Computed values

[the Boltzmann equation for a metal (on r2SCAN's electron-phonon coupling, with PBEsol's spin-orbit correction)] Y2BiTe (P63/mmc, No. 194), spin-orbit: if heavy: intrinsic (phonon-limited) resistivity ρ at 300 K = 38.31 μΩ-cm, r2SCAN electron-phonon resistivity at 300 K in the lowest-resistivity direction, including any SOC correction = 33.28 μΩ-cm, ratio of worst-direction to best-direction resistivity in r2SCAN, after any SOC correction = 1.65, electron λ_mfp (300 K, r2SCAN, any SOC correction applied) = 6.3 nm, r2SCAN Drude scattering time τ of electrons at 300 K, including any SOC correction = 11.9 fs, r2SCAN resistivity of a square wire of width 8 nm at 300 K, including any spin-orbit correction = 52.1 μΩ-cm